Within HSE06-D3(BJ)//r²SCAN+rVV10, the reaction N-InMe2* + N2H4 → N-InMe(NHNH2)* + CH4 (co-reactant's ligand exchange; following N-H* + InMe3 → N-InMe2* + CH4; the grafted In is bonded to one N and two NH2 of the surface) on β-Si3N4(0001) with 6.0 NH2 and 6.0 NH per nm² (1.50 nm² cell) is found to have a calculated gap of the thin slab with its surface states (before the step) of 4.28 eV, a highest occupied level of the slab (before the step, relative to vacuum) of -5.24 eV, a lowest unoccupied level of the slab (before the step, relative to vacuum) of -0.96 eV, a calculated gap of the thin slab with its surface states (at the transition state) of 3.47 eV, a calculated gap of the thin slab with its surface states (after the step, with any gaseous product gone) of 4.17 eV and a highest occupied level of the slab (after the step, with any gaseous product gone, relative to vacuum) of -5.28 eV. Within HSE06-D3(BJ)//r²SCAN+rVV10, the etch step (*Ge)(*GeH)2GeF + F2(g) → (*GeH)2GeF2 + *GeF (F2 breaking the Ge-Ge back bond) on Ge(110) with a monolayer of H (one on each outermost Ge atom) (cell area 1.36 nm²) (remark: its k-points omit Γ, so the gap may be too wide) is found to have a calculated gap of the thin slab with its surface states (before the step) of 2.47 eV, a highest occupied level of the slab (before the step, relative to vacuum) of -5.36 eV, a lowest unoccupied level of the slab (before the step, relative to vacuum) of -2.88 eV, a calculated gap of the thin slab with its surface states (after the step, with any gaseous product gone) of 2.45 eV, a highest occupied level of the slab (after the step, with any gaseous product gone, relative to vacuum) of -5.88 eV and a lowest unoccupied level of the slab (after the step, with any gaseous product gone, relative to vacuum) of -3.43 eV.